Calculated properties

compound, space group, system, method, remark, result
In4AlAs5, Cm, -0.75% biaxial strain in the (100) plane, DFT-PBEsol, -, volume 26.8 Å³/atom
Mn2Pd3Al, P4mm, spins alternating (001) planes, DFT-r2SCAN, doubtful: it includes the strain energy of another functional's geometry, energy relative to the ferromagnetic start -14.35 meV per Mn atom
Cl4 Cs2 I2 Ta1, I4/mmm, -, DFT-PBEsol, -, density of states within about 0.2 eV of the Fermi level 1.026 states/eV per atom
strontium digallide (SrGa₂), P6/mmm, +4.5% uniaxial strain along [1-100], DFT-r2SCAN, -, lowest optical phonon at the zone centre (negative if imaginary) 71.16 cm⁻¹
Bi2 Ca6 O1, Fm3̄m, -, PET-OMat-S (machine-learned potential), -, bulk modulus 31 GPa
Au2 Pd1 Y4 Zn1, R3̄m, -2% uniaxial strain along [11-20], PET-OMat-S (machine-learned potential), -, "energy relative to the unstrained cell 2.173 meV/atom; uniaxial stress, positive in tension -1.515 GPa"
Mo1 O2 Zn1, R3̄m, -, DFT (LDA), -, density of states within about 0.2 eV of the Fermi level 0.442 states/eV per atom; mean Fermi velocity 5.562 10⁵ m/s
Cl1 Nd1 S1, P4/nmm, -, DFT-PBEsol, -, net moment 1.00 μB/atom
ordered RbMg₀.₅Hg₀.₅F₃, Fm3̄m, -, TASK, doubtful, hole mass (harmonic mean over directions) 4.303 m_e
Nb2Rh2GaBi, I-42d, -, DFT-HSE06, -, computed band gap 1.06 eV
Cl6 Hg1 Mn1 Na2, R3, spins alternating (10-11) planes, DFT-PBEsol, -, largest spin moment on one atom 4.330 μB; energy relative to the ferromagnetic start -20.15 meV per Mn atom
Hf2Pd3Si4, P-3m1, on the lattice of Hf2Ni3Si4, DFT-r2SCAN, -, density of states within about 0.2 eV of the Fermi level 0.280 states/eV per atom
Cu1 Ga1 Mg1 Te3, Cm, on the lattice of MgCuInTe3, B1WC, -, computed smallest direct gap 1.069 eV
C₂H₆Cd, P2₁/c, -, DFT (LDA), doubtful, hole mass (harmonic mean over directions) 1.711 m_e
Cr6 Mo1 Nb1, P4/mmm, -, DFT-PBEsol, -, volume 12.5 Å³/atom
Ge2 Nb5 Ru1, P4̄m2, -, MACE-MPA-0 (machine-learned potential), -, shear modulus (Hill average) 71.66 GPa; Young's modulus (Hill average) 191.8 GPa; elastic constant C11 320.5 GPa; elastic constant C12 125.0 GPa; elastic constant C13 130.9 GPa; elastic constant C33 372.7 GPa
VAg3, I4/mmm, -, HSEsol, not the ground state, computed band gap 0.00 eV
C5 Fe1 S5, C2/c, -, rVV10, -, hole mass (harmonic mean over directions) 1.853 m_e
Mo1 Pt1 Se4, C2/m, -, rev-vdW-DF2, -, bulk modulus 48 GPa
Cr1 Ru2, C2/m, "+2.4% biaxial strain in the (001) plane, other dimensions held", BLYP, -, density of states within about 0.2 eV of the Fermi level 1.099 states/eV per atom
Ca1 O11 Sb2 Ta2, Cm, -, DFT-PBEsol, -, volume 15.0 Å³/atom
Al7 As3 P2 Sb2, R3m, -, DFT-HSE06, -, computed smallest direct gap 1.317 eV
La2Zn3Ag5, C2, -, optB88-vdW, doubtful: it includes the strain energy of another functional's geometry, energy of formation -0.21 eV/atom
Ge4 Ir3 La2 Rh1, P4̄m2, -, MGGAC, -, computed band gap 0.00 eV